| formula | symmetry | method | average volume per atom [A^3/atom] |
|---|---|---|---|
| Y3SbSe6 | Pm | r2SCAN+D4 | 29.4 |
| monoclinic Sr2Mn2N3 | #15 | PBE | 17.7 |
| cubic Li2MnCl4 | #227 | r2SCAN+U | 20.7 |
| AuUO4 | P21/c | r2SCAN | 14.4 |